With DFT-PBEsol, we obtain for PdFeSc2 [P4/mmm, no. 123] a density of states within about 0.4 eV of the Fermi energy of 0.511 states/eV per atom.
With DFT-r2SCAN, we obtain for the neutral Y vacancy in AlSc2YC [P4/mmm, no. 123] (periodic cell with 30 atoms) a density of states within about 0.4 eV of the Fermi energy of 0.499 states/eV per atom.
With DFT (LDA), we obtain for Pb at the Fe position (next to 4 Fe and 4 Si) in Fe3Si [Fm-3m, no. 225] (1 out of 24) a density of states within about 0.4 eV of the Fermi energy of 0.978 states/eV per atom, a spin polarization near the Fermi level of 1.19 %, a net spin magnetization integrated over the cell of 37.46 μB and a largest on-site spin moment of 2.478 μB.
Calculations on Zn substituting for In in Ba9In4N [P-1] (1 in 8) with DFT-r2SCAN yield a density of states within about 0.4 eV of the Fermi energy of 0.952 states/eV per atom.
Calculations on As at the P position (site 2 of 2) in Sc8P3S4 [C2/m, no. 12] (1 out of 6) with OFR2 yield a density of states within about 0.4 eV of the Fermi energy of 0.422 states/eV per atom.
Calculations on AuPdSb4 [P4/mmm, no. 123] with rMS-RPBEl yield a density of states within about 0.4 eV of the Fermi energy of 0.375 states/eV per atom.
With DFT-PBEsol, we obtain for Al4Ru7CoTa4 [P-43m, no. 215] a density of states within about 0.4 eV of the Fermi energy of 0.210 states/eV per atom, a spin polarization near the Fermi level of 14.87 %, a largest on-site spin moment of 0.844 μB and an energy of mixing ΔE_mix (reference states: TaCo2Al and TaRu2Al, both in space group Fm-3m) of 18.47 meV per atom.
Calculations on Sn15ZnIr8 [F-43m, no. 216] with DFT-r2SCAN yield a density of states within about 0.4 eV of the Fermi energy of 0.435 states/eV per atom.
With DFT-HSE06, we obtain for C at the N position in SnSc3N2 [P63/mmc, no. 194] (1 out of 12) a density of states within about 0.4 eV of the Fermi energy of 0.207 states/eV per atom.
Calculations on neutral antisite Sn on the Se sublattice (site 1 of 8) in Pt3Sn2S2Se8 [P3m1, no. 156] (periodic cell with 45 atoms) with rVV10 yield a density of states within about 0.4 eV of the Fermi energy of 0.280 states/eV per atom.
Calculations on the neutral Ba vacancy in NiIrBaAs2 [I-4m2, no. 119] (periodic cell with 25 atoms) with OFR2 yield a density of states within about 0.4 eV of the Fermi energy of 0.773 states/eV per atom.
With r2SCAN+rVV10, we obtain for Cd at the Al position (6-fold site) in Al7Cu2Y2Ca [R-3m, no. 166] (1 out of 28) a density of states within about 0.4 eV of the Fermi energy of 0.373 states/eV per atom.
With WC, we obtain for BaAgAl3 [I4mm] a density of states within about 0.4 eV of the Fermi energy of 0.459 states/eV per atom.
Calculations on BaPd2P4 [I4/mmm] with HISS+SOC yield a density of states within about 0.4 eV of the Fermi energy of 0.178 states/eV per atom.
Calculations on Ta4Hf2C5 [C2/m, no. 12] with AM05 yield a density of states within about 0.4 eV of the Fermi energy of 0.326 states/eV per atom.
Calculations on Pt at the Ir position in IrCa6Sr2 [Fm-3m, no. 225] (1 out of 4) with DFT-HSE06 yield a density of states within about 0.4 eV of the Fermi energy of 0.760 states/eV per atom.
Calculations on WNb2CN2 [P-6m2, no. 187] with DFT-HSE06 yield a density of states within about 0.4 eV of the Fermi energy of 0.154 states/eV per atom.
Calculations on KLaFe2O6 [P4/mmm] with DFT-PBEsol yield a density of states within about 0.4 eV of the Fermi energy of 0.305 states/eV per atom and a largest on-site spin moment of 2.456 μB.
With HSE06+D3(BJ), we obtain for P at the S position (site 4 of 4) in W3TaS8 [Imm2, no. 44] (1 out of 16) a density of states within about 0.4 eV of the Fermi energy of 0.185 states/eV per atom.
With DFT-HSE06, we obtain for the neutral C vacancy (site 1 of 5) in TiSi3TaC5 [P3m1, no. 156] (periodic cell with 40 atoms) a density of states within about 0.4 eV of the Fermi energy of 0.128 states/eV per atom.
With DFT-PBEsol, we obtain for Zr2YN3 [I4/mmm, no. 139] a density of states within about 0.4 eV of the Fermi energy of 0.263 states/eV per atom.
Calculations on Ir5Zr [P2/m, no. 10] with DFT-r2SCAN yield a density of states within about 0.4 eV of the Fermi energy of 0.794 states/eV per atom, a G_VRH of 175.6 GPa, a VRH Young's modulus of 442.9 GPa, a VRH Poisson's ratio of 0.261, a polycrystalline P-wave velocity of 5.309 km/s and a vt (polycrystal) of 3.019 km/s.
Calculations on In at the Mg position in AlMgB4 [P6/mmm, no. 191] (1 out of 4) with r2SCAN+D3(BJ) yield a density of states within about 0.4 eV of the Fermi energy of 0.083 states/eV per atom.
With DFT-PBEsol, we obtain for Li at the Zn position in Zn3AuRhIrZr3 [P3, no. 143] (1 out of 9) a density of states within about 0.4 eV of the Fermi energy of 0.606 states/eV per atom.